| compound | system | functional | remark | result |
|---|---|---|---|---|
| Mg-doped wurtzite ZnS with Mg on 41.7% of cation sites | fully relaxed, single Zn28Mg20S48 SQS | LDA | not checked against measurements | cell length a 3.835 angstrom; c-axis lattice constant 6.252 angstrom |
| zinc blende AlN with Sr on 4.17% of the cation sites and Ge on 4.17% of the cation sites | stress-free, one quasi-random Al44Sr2Ge2N48 cell | r2SCAN+rVV10 | not checked against measurements | cell length a 4.415 angstrom |
| perovskite-type SrZrO3 with 1 Sr on the Zr sublattice and 1 vacancy on the O sublattice per 8 formula units | most stable configuration found, fully relaxed, P1 symmetry, pseudocubic a ≤ b ≤ c | r2SCAN+rVV10 | not checked against measurements | a-axis length 4.102 angstrom; lattice parameter b 4.135 angstrom; c lattice parameter 4.163 angstrom; unit-cell volume per formula unit (V/Z) 70.61 Å³; mean bridging-anion bond angle between neighbouring octahedra 153.9 degrees; maximum deviation from 90° of the angles between lattice vectors 0.6 degrees |
| polar orthorhombic (Pca21) HfO2 with Sc on 3.12% of the cation sites and P on 3.12% of the cation sites | stress-free, one quasi-random Hf30ScPO64 cell | LDA | not checked against measurements | cell length a 5.186 angstrom; lattice constant b 4.975 angstrom; c-axis lattice constant 5.004 angstrom |